Calculated properties

According to r²SCAN on HSE06 geometries, the tungsten–oxygen complex (W_{Hf}–O_{i}) in monoclinic HfO2 (charge -1, spin 1/2, about C1 symmetry, nucleus: O with 1 W at 1.96 Å and 3 Hf at 2.18 to 2.83 Å, 1.96 Å from the atom with the most spin) (remark: in a test radical the isotropic part was over 25% off the all-electron value) has an isotropic hyperfine interaction with the oxygen-17 nucleus of -4.13 MHz and a ¹⁷O dipolar hyperfine coupling T (A∥ = a_iso + 2T) of -5.97 MHz.